formula  symmetry  case  functional  result
orthorhombic Au3InMg2Y3  Amm2  (131) slab, outermost layer a half-occupied layer of MgAu, subsurface Y and, on the other side, outermost layer a half-occupied layer of MgAu, subsurface 2 Au  r²SCAN  averaged surface energy E_surf 1.15 J/m^2; average of the principal surface stresses (mean of both faces, tension positive) 0.7 N/m
Fe2GaNi inverse Heusler alloy  -  (100) slab, outermost layer FeNi, subsurface FeGa and, on the other side, outermost layer FeGa, subsurface FeNi  r²SCAN  averaged surface energy E_surf 2.24 J/m^2; average of the principal surface stresses (mean of both faces, tension positive) 3.2 N/m
tetragonal AgCuGeTe4Zn  I-4  (101) slab, outermost layer a half-occupied layer of Zn, subsurface Te  r2SCAN+rVV10  averaged surface energy E_surf 0.48 J/m^2; average of the principal surface stresses (mean of both faces, tension positive) 0.0 N/m
orthorhombic AlCuSSe  I212121  (110) slab, outermost layer CuAlS2, subsurface CuAlSe2 and, on the other side, outermost layer CuAlSe2, subsurface CuAlS2  r²SCAN  averaged surface energy E_surf 0.54 J/m^2; unoccupied surface-state depth (Ec − Ess) 0.21 eV; average of the principal surface stresses (mean of both faces, tension positive) 0.4 N/m
La2Rh2Ga  Cmce  (001) surface, ending in Ga over La and, on the other side, ending in La over 2 Rh  r²SCAN  averaged surface energy E_surf 1.24 J/m^2; average of the principal surface stresses (mean of both faces, tension positive) 2.0 N/m
tetragonal Al3AuY  I4mm  (112) slab, outermost layer Au, subsurface YAl2 and, on the other side, outermost layer Al, subsurface YAl2  r²SCAN  averaged surface energy E_surf 1.22 J/m^2; average of the principal surface stresses (mean of both faces, tension positive) 1.5 N/m
tetragonal AlMgPd4Sc2  P4/mmm  (001) slab, outermost layer 2 Pd, subsurface ScAl and, on the other side, outermost layer ScMg, subsurface 2 Pd  r²SCAN  averaged surface energy E_surf 1.66 J/m^2; average of the principal surface stresses (mean of both faces, tension positive) 1.7 N/m
rhombohedral HfNi3  R-3m  (10-11) slab, outermost layer 2 Ni, subsurface 2 Ni and Ni and, on the other side, outermost layer 2 Ni, subsurface Ni  r²SCAN  averaged surface energy E_surf 2.54 J/m^2; average of the principal surface stresses (mean of both faces, tension positive) 2.4 N/m